DFT results

| crystal | space group | case | theory | remark | result |
|---|---|---|---|---|---|
| GdH2O2Cl | P21/m | Zr substituting for Gd, 1 in 4 | HSE06 | doubtful: the result may owe much to the strain of another method's geometry | computed widest gap near the Fermi level 4.370 eV; computed gap between filled and empty levels 1.631 eV |
| Ga8Te4Se3S | P1 | Bi substituting for Se (site 2 of 3), 1 in 6 | HSE06+D3(BJ) | - | computed widest gap near the Fermi level 0.656 eV; computed gap between filled and empty levels 0.000 eV |
| Ag1 In1 O5 Se1 | No. 15 | neutral Se vacancy (V$_{Se}$), 32-atom cell, from the pure elements | r2SCAN | doubtful: two programs disagree under PBEsol | formation energy 7.28 eV |
| As1 Cu2 K4 Sb1 | No. 38 | - | PBEsol | - | bulk modulus 21 GPa |
| SbSeI | Pnma | Te substituting for I, 25% Te | r2SCAN+D3(BJ) | - | lattice constant a 8.920 Å; lattice constant b 4.038 Å; lattice constant c 10.55 Å; mean distance from the doped site to its 2 nearest neighbours 2.902 Å; change in volume per atom -1.316 % |
| Sc2ZrIn | I-4m2 | - | MACE-MPA-0 (machine-learned potential) | - | lowest optical phonon at the zone centre (negative if imaginary) 95.45 cm⁻¹ |
| As3 P1 Sc8 Se4 | No. 166 | Se-site B (B$_{Se}$) (site 1 of 2), 1 in 8 | HSE06 | - | substitution energy 2.98 eV |
| Cd2ZnSeTe2 | P3m1 | I substituting for Te (site 3 of 4), 1 in 16 | r2SCAN | - | substitution energy 0.84 eV |
| Cl6 Cs1 Ta1 Tl1 | No. 156 | - | LDA | - | density of states within about 0.4 eV of the Fermi level 0.674 states/eV per atom |
| Hg1 Se1 Te7 Zn7 | No. 6 | neutral Se-on-Te antisite (Se$_{Te}$) (site 7 of 7), 32-atom cell, from the pure elements | optB88-vdW | doubtful: it includes the strain energy of another functional's geometry | formation energy -0.44 eV |
| Cd2 Mg1 O4 Zn1 | No. 8 | neutral Cd vacancy (V$_{Cd}$) (site 4 of 4), 32-atom cell | vdW-DF2 | - | computed widest gap near the Fermi level 0.587 eV; computed gap between filled and empty levels 0.000 eV |
| Cs2MnBr6 | Fm-3m | - | r2SCAN | - | formation energy -1.56 eV/atom |
| Nb13 Ti3 | No. 38 | Nb-site Ta (Ta$_{Nb}$) (site 3 of 7), 1 in 26 | OFR2 | - | density of states within about 0.4 eV of the Fermi level 1.512 states/eV per atom |
| Cd3 Se4 Sn1 | No. 121 | - | r2SCAN+D3(BJ) | doubtful: it includes the strain energy of another functional's geometry | formation energy -0.55 eV/atom |
| (100)-oriented Ba1 Ni1 O5 Yb2 surface | No. 71 | 5.5 Å film | optPBE-vdW | doubtful: the cells may be in different spin or electronic states, so their differences needn't come from the stated change; 4f levels left out | electron affinity 2.96 eV |
| Zr5Te4 | I4/m | Mg substituting for Zr (7-fold site), 1 in 15 | PBEsol | - | density of states within about 0.4 eV of the Fermi level 0.655 states/eV per atom |
| tetragonal Mg$_{2}$CoH$_{5}$ | - | neutral Mg-on-Co antisite (Mg$_{Co}$), 32-atom cell, from the pure elements | LDA | doubtful: it includes the strain energy of another functional's geometry | formation energy 4.00 eV |
| Ba3 Cr1 Nb2 O9 | No. 164 | - | r2SCAN | - | formation energy -3.07 eV/atom |
| Ga3 In1 S3 Te1 | No. 156 | Ga-site Zn (Zn$_{Ga}$) (site 1 of 3), 1 in 12 | B3PW91 | - | computed gap between filled and empty levels 0.000 eV |
| (0001)-oriented Li2 Si1 Zn1 surface | No. 194 | 16.3 Å film | HSE06 | - | density of states within about 0.2 eV of the Fermi level 0.063 states/eV per atom |
| F6 Ga1 Ni1 | No. 148 | Ga-site Ge (Ge$_{Ga}$), 1 in 4 | HSE06 | - | density of states within about 0.4 eV of the Fermi level 0.001 states/eV per atom; net spin moment of the cell 5 μB; largest spin moment on one atom 1.809 μB |
| PtNi3Cu2Al4 | P3m1 | - | r2SCAN | - | lattice constant a 4.012 Å; lattice constant c 9.825 Å; density 7.348 g/cm³; mean distance to the nearest neighbour 2.393 Å; shortest distance between two atoms 2.336 Å |
| B3 Ba1 Li1 N6 Sr3 | No. 166 | - | HSE12s | - | computed band gap 3.43 eV |
| CaMnFeSi2 | I-4m2 | Ge substituting for Si, 10% Ge | r2SCAN | - | lattice constant a 3.871 Å; lattice constant c 10.62 Å; mean distance from the doped site to its 5 nearest neighbours 2.462 Å; change in volume per atom 0.623 % |